First-principles data

Formula	Space group	Case	Theory	Remark	Result
S2 Sn1	R-3m, no. 166	Si dopant on a Sn site (Si_Sn) (site 1 of 2), 1 in 12	HSE06	doubtful: it includes the strain energy of another functional's geometry	substitution energy E_sub 0.0 eV
Mo3 W1	Pm-3n, no. 223	neutral antisite Mo on the W sublattice (Mo_W), 32-atom cell, W-rich	HSE06	doubtful: it includes the strain energy of another functional's geometry	formation energy -0.1 eV
F1 Ga1 Mo1 O4	P4/nmm, no. 129	(100) face, 10.2 Å film	SevenNet-l3i5+D3(BJ) (machine-learned potential)	-	surface energy 0.5 J m-2
Cs2LiCrI6	P-3m1	-	r²SCAN	-	a-axis length 8.170 angstrom; lattice parameter c 6.989 angstrom
Ba1 F6 Pb1	R-3, no. 148	(11-20) face, 7.4 Å film	mBEEF	-	computed direct band gap 4.067 eV
Mg1 P1 Pt5	P4/mmm, no. 123	Ag dopant on a Mg site (Ag_Mg), 1 in 4	HSE06	-	electronic DOS in a window of about ±0.4 eV centered on the Fermi energy 0.359 states/eV per atom
Ni1 Rh5 S8	I-4m2, no. 119	-	LDA	-	electronic DOS in a window of about ±0.4 eV centered on the Fermi energy 0.574 states/eV per atom
N4 O2 Sc1 Ta2 Y1	Cm, no. 8	-	MACE-MPA-0 (machine-learned potential)	-	highest Γ-point phonon frequency of the simulation cell 891.1 cm-1
S6 Sn1 Ti1 Zr1	P3m1, no. 156	Ga dopant on a Ti site (Ga_Ti), 1 in 4	r2SCAN+D3(BJ)	doubtful: the moment doesn't fit the electron count, so bands are partly filled on this k-mesh	M_tot per cell 0.556 Bohr magnetons; highest spin magnetic moment among all atomic sites 0.067 Bohr magnetons
Ge2 Ir1 Pt1	P2_1/m, no. 11	(001) face, 12.4 Å film	PBEsol	-	electronic DOS in a window of about ±0.2 eV centered on the Fermi energy 0.372 states/eV per atom
Al6 As4 Ga1 P3	P-1, no. 2	-	rSCAN	-	electronic DOS in a window of about ±0.4 eV centered on the Fermi energy 0.332 states/eV per atom
Hf1 Sb1 Te4	C2/m, no. 12	-	rVV10	-	electronic DOS in a window of about ±0.2 eV centered on the Fermi energy 0.509 states/eV per atom; Hill-averaged shear modulus G_H 14.08 GPa; modulus of elasticity (Hill average) 36.88 GPa; Poisson's ratio (Voigt–Reuss–Hill average) 0.309